Simulation summary

Task: estimate the DFT-HSE06 result for the complex formed by germanium on the silicon site and phosphorus on the silicon site ($\mathrm{Ge_{Si}}$–$\mathrm{P_{Si}}$) in α-quartz silicon(IV) oxide (No. 154) (charge 0, spin 1/2, about C1 symmetry, nucleus: Ge with 4 O at 1.78 to 2.12 Å, part of the defect and with the most spin) (remark: this charge is never the stable one; the isotropic part lacks core polarization).
Answer: germanium-73 hyperfine tensor eigenvalue closest to zero -861 MHz, ⁷³Ge principal hyperfine coupling constant of intermediate magnitude -863 MHz and ⁷³Ge A-tensor eigenvalue of largest magnitude -909 MHz